[LAK with a full core hole on r2SCAN geometries] InGaZnO4 (amorphous, quench rate = 3 K/ps), O atom (neighbours Zn at 1.98 Å (which has 4 O), In at 2.03 Å (4 O), In at 2.13 Å (6 O); 2.42 Å from the defect) at an O vacancy (charge +2; the missing O was bonded to 1 In, 1 Ga and 2 Zn; nearest metals Zn at 2.1 Å, Zn at 2.3 Å, In at 2.5 Å, Zn at 3.0 Å and Ga at 3.1 Å), broadening of 1 eV, energy axis shifted so the ZnO peak matches experiment (remark: such values missed their lab check; a learned potential made the glass; includes a lasting rearrangement of the glass): O K-edge absorption threshold (taken at a cross-section of 0.25 Mb) = 530.78 eV, intensity-weighted mean energy of the O K-edge absorption (528–548 eV) = 537.98 eV, X-ray absorption peak energy Ep (O K edge, 1st of 2 peaks) = 533.0 eV, energy position of oxygen K-edge XANES peak 2 of 2 = 540.4 eV